- tetragonal Na₂CdSiSe₄ [No. 121]: PET-MAD-S 1.6 (machine-learned potential) second-order elastic constant C44 1.30 GPa, Poisson's ratio (Voigt–Reuss–Hill average) 0.419
- hexagonal Ba₆AlSbP [No. 174]: PET-OMat-S (machine-learned potential) second-order elastic constant C44 15.33 GPa, Poisson's ratio (Voigt–Reuss–Hill average) 0.294, longitudinal sound speed in the polycrystalline material 2.831 km/s, polycrystalline transverse sound velocity 1.529 km/s, Debye temperature from elastic constants 146.9 K
- Mn2Co2Pd2GaAl [P-4m2]: PET-OMat-S (machine-learned potential) second-order elastic constant C44 101.1 GPa, Poisson's ratio (Voigt–Reuss–Hill average) 0.324, longitudinal sound speed in the polycrystalline material 5.257 km/s, polycrystalline transverse sound velocity 2.681 km/s, Debye temperature from elastic constants 377.4 K
- HgMg3S3Te [R3m]: PET-OMat-S (machine-learned potential) second-order elastic constant C44 12.90 GPa, Poisson's ratio (Voigt–Reuss–Hill average) 0.358, longitudinal sound speed in the polycrystalline material 4.079 km/s, polycrystalline transverse sound velocity 1.916 km/s, Debye temperature from elastic constants 216.1 K
- rhombohedral MoPt₄ [No. 166]: EAM (force field) second-order elastic constant C44 40.66 GPa, Poisson's ratio (Voigt–Reuss–Hill average) 0.407, longitudinal sound speed in the polycrystalline material 3.988 km/s, polycrystalline transverse sound velocity 1.581 km/s, Debye temperature from elastic constants 215.5 K
- Ta7Cu6 [R-3m]: PET-MAD-S 1.6 (machine-learned potential) second-order elastic constant C44 74.96 GPa, Poisson's ratio (Voigt–Reuss–Hill average) 0.291, longitudinal sound speed in the polycrystalline material 4.439 km/s, polycrystalline transverse sound velocity 2.408 km/s, Debye temperature from elastic constants 325.1 K
- Nb8Co [I4/mmm]: MACE-MPA-0 (machine-learned potential) second-order elastic constant C44 24.80 GPa, Poisson's ratio (Voigt–Reuss–Hill average) 0.405, longitudinal sound speed in the polycrystalline material 5.289 km/s, polycrystalline transverse sound velocity 2.111 km/s, Debye temperature from elastic constants 275.4 K
- rhombohedral Ru₃Ni₂Co₂ [No. 166]: MACE-MPA-0 (machine-learned potential) second-order elastic constant C44 113.4 GPa, Poisson's ratio (Voigt–Reuss–Hill average) 0.270, longitudinal sound speed in the polycrystalline material 6.261 km/s, polycrystalline transverse sound velocity 3.517 km/s, Debye temperature from elastic constants 502.7 K
- trigonal BeHg₄S₅ [No. 156]: PET-OMAD-S (machine-learned potential) second-order elastic constant C44 16.21 GPa, Poisson's ratio (Voigt–Reuss–Hill average) 0.390, longitudinal sound speed in the polycrystalline material 3.362 km/s, polycrystalline transverse sound velocity 1.430 km/s, Debye temperature from elastic constants 169.3 K
- Pd4Ni4Si3Ge [I4mm]: PET-OMat-S (machine-learned potential) second-order elastic constant C44 59.41 GPa, Poisson's ratio (Voigt–Reuss–Hill average) 0.350, longitudinal sound speed in the polycrystalline material 5.418 km/s, polycrystalline transverse sound velocity 2.601 km/s, Debye temperature from elastic constants 369.4 K
- rhombohedral In₃Al₄As₄Bi₃ [No. 160]: SevenNet-0 (machine-learned potential) second-order elastic constant C44 12.44 GPa, Poisson's ratio (Voigt–Reuss–Hill average) 0.352, longitudinal sound speed in the polycrystalline material 3.336 km/s, polycrystalline transverse sound velocity 1.593 km/s, Debye temperature from elastic constants 171.5 K
- hexagonal NaInSbH [No. 186]: PET-MAD-S 1.6 (machine-learned potential) second-order elastic constant C44 12.33 GPa, Poisson's ratio (Voigt–Reuss–Hill average) 0.250, longitudinal sound speed in the polycrystalline material 3.237 km/s, polycrystalline transverse sound velocity 1.869 km/s, Debye temperature from elastic constants 212.3 K
- rhombohedral CaZn₂Ga [No. 166]: PET-OMAD-S (machine-learned potential) second-order elastic constant C44 26.04 GPa, Poisson's ratio (Voigt–Reuss–Hill average) 0.242, longitudinal sound speed in the polycrystalline material 4.249 km/s, polycrystalline transverse sound velocity 2.480 km/s, Debye temperature from elastic constants 301.9 K
- tetragonal V₅CuSi₂ [No. 115]: PET-OMat-S (machine-learned potential) second-order elastic constant C44 52.05 GPa, Poisson's ratio (Voigt–Reuss–Hill average) 0.344, longitudinal sound speed in the polycrystalline material 6.412 km/s, polycrystalline transverse sound velocity 3.128 km/s, Debye temperature from elastic constants 445.5 K
- tetragonal ordered Sn₀.₁₂₅Si₀.₈₇₅ [No. 115], with the lattice vectors of GeSi₇: PET-OMAD-S (machine-learned potential) second-order elastic constant C44 49.05 GPa, Poisson's ratio (Voigt–Reuss–Hill average) 0.331, longitudinal sound speed in the polycrystalline material 6.955 km/s, polycrystalline transverse sound velocity 3.498 km/s, Debye temperature from elastic constants 428.0 K
- tetragonal Mn₂CoGa₃ [No. 123]: PET-OMat-S (machine-learned potential) second-order elastic constant C44 81.98 GPa, highest zone-center phonon frequency of the computed cell 251.0 cm^-1, Poisson's ratio (Voigt–Reuss–Hill average) 0.264, longitudinal sound speed in the polycrystalline material 5.057 km/s, polycrystalline transverse sound velocity 2.863 km/s, Debye temperature from elastic constants 403.3 K
- tetragonal Cd₄SSeTe₂ [No. 115]: Stillinger-Weber (force field) second-order elastic constant C44 30.51 GPa, Poisson's ratio (Voigt–Reuss–Hill average) 0.276, longitudinal sound speed in the polycrystalline material 3.808 km/s, polycrystalline transverse sound velocity 2.118 km/s, Debye temperature from elastic constants 226.1 K
- Ru3RhNiAl5 [P4mm]: DFT-PBEsol second-order elastic constant C44 119.3 GPa, Poisson's ratio (Voigt–Reuss–Hill average) 0.272, longitudinal sound speed in the polycrystalline material 6.782 km/s, polycrystalline transverse sound velocity 3.795 km/s, Debye temperature from elastic constants 536.2 K
- tetragonal SrPdPb₃ [No. 107], with the lattice vectors of SrPdSn₃: PET-OMat-S (machine-learned potential) second-order elastic constant C44 2.66 GPa, Poisson's ratio (Voigt–Reuss–Hill average) 0.460, longitudinal sound speed in the polycrystalline material 2.870 km/s, polycrystalline transverse sound velocity 0.778 km/s, Debye temperature from elastic constants 88.03 K
- CaBi2ZrO6 [R3]: MACE-MPA-0+D3(BJ) (machine-learned potential) second-order elastic constant C44 36.76 GPa, Poisson's ratio (Voigt–Reuss–Hill average) 0.339, longitudinal sound speed in the polycrystalline material 4.493 km/s, polycrystalline transverse sound velocity 2.217 km/s, Debye temperature from elastic constants 298.9 K
- tetragonal ZnSnBi₂ [No. 122]: PET-OMAD-S (machine-learned potential) second-order elastic constant C44 19.62 GPa, Poisson's ratio (Voigt–Reuss–Hill average) 0.338, longitudinal sound speed in the polycrystalline material 2.813 km/s, polycrystalline transverse sound velocity 1.392 km/s, Debye temperature from elastic constants 143.6 K
- hexagonal Y₃InN₂ [No. 194]: PET-MAD-S 1.6 (machine-learned potential) second-order elastic constant C44 64.40 GPa, Poisson's ratio (Voigt–Reuss–Hill average) 0.236, longitudinal sound speed in the polycrystalline material 5.763 km/s, polycrystalline transverse sound velocity 3.389 km/s, Debye temperature from elastic constants 420.3 K
- rhombohedral Rh₃Cu₂ [No. 166]: PET-OMAD-S (machine-learned potential) second-order elastic constant C44 89.46 GPa, Poisson's ratio (Voigt–Reuss–Hill average) 0.289, longitudinal sound speed in the polycrystalline material 5.783 km/s, polycrystalline transverse sound velocity 3.151 km/s, Debye temperature from elastic constants 447.4 K
- Al5InSb2As4 [P3m1]: PET-OMat-S+D3(BJ) (machine-learned potential) second-order elastic constant C44 26.95 GPa, Poisson's ratio (Voigt–Reuss–Hill average) 0.284, calculated Vickers hardness (empirical relation) 4.668 GPa, longitudinal sound speed in the polycrystalline material 4.901 km/s, polycrystalline transverse sound velocity 2.692 km/s, Debye temperature from elastic constants 302.7 K